Simulation summary

Formula & Method & Remark & Minimum energy thermochemically required for the reaction at 0 K [eV] \\
\hline
gas-phase dissociative ionization e⁻ + As(NEtMe)2(OH) → As(NEtMe)(OH) + NEtMe⁺ (rearranged) + 2 e⁻ & ωB97M-V//ωB97X-D3(BJ) & not checked against measurements & 7.75 \\
gas-phase dissociative electron attachment e⁻ + Ti(NMe2)3(OSiH3) → Ti(NMe2)3 + SiH3O⁻ & PBE0-D3(BJ)//ωB97X-D3(BJ) & not checked against measurements & 2.16 \\